DFT results

1. substitutional Cl at the O site in low-density amorphous InGaZnO4 (ρ = 5.24 g/cm³): hybrid DFT (HSE06) (remark: a learned potential made the glass; not checked against measurements) standard deviation over sites of the reaction energy for filling the O vacancy from ½Cl2 (charge +2 when empty, +1 when filled, Fermi level at the CBM) 0.44 eV
2. N on O's site in amorphous Ga-Zn oxide (Ga:Zn = 2:1): HSE06 (relaxed in HSE06) (remark: a learned potential made the glass; not checked against measurements, and a related check on crystals missed) standard deviation over sites of the reaction energy for filling the O vacancy from ½N2 (charge 0 when empty, -1 when filled, Fermi level at the CBM) 0.53 eV, standard deviation over sites of the reaction energy for filling the O vacancy from ½N2 (charge +2 when empty, -1 when filled, Fermi level at the CBM) 0.80 eV
3. Cl on O's site in amorphous In-Ga-Zn oxide (In:Ga:Zn = 2:1:2): HISS (remark: a learned potential made the glass; not checked against measurements) standard deviation over sites of the reaction energy for filling the O vacancy from ½Cl2 (charge +2 when empty, +1 when filled, Fermi level at the CBM) 0.51 eV
4. fluorine incorporated in place of oxygen in an amorphous In-Zn-O network (In-to-Zn ratio of 1 to 5): HSE06 (relaxed in HSE06) (remark: a learned potential made the glass; not checked against measurements; the sites that gave a value needn't be typical) standard deviation over sites of the reaction energy for filling the O vacancy from ½F2 (charge 0 when empty, +1 when filled, Fermi level at the CBM) 0.34 eV, standard deviation over sites of the reaction energy for filling the O vacancy from ½F2 (charge +2 when empty, +1 when filled, Fermi level at the CBM) 0.34 eV
5. chlorine incorporated in place of oxygen in an amorphous In-Ga-O network (In-to-Ga ratio of 3 to 1): DFT (r2SCAN) (remark: a learned potential made the glass; not checked against measurements) standard deviation over sites of the reaction energy for filling the O vacancy from ½Cl2 (charge +2 when empty, +1 when filled, Fermi level at the CBM) 0.61 eV